DFT results

Pb3Ge12Si (space group R3m) by PET-MAD-S 1.6 (machine-learned potential) (remark: without LO-TO splitting) -> top zone-centre optical mode 375 1/cm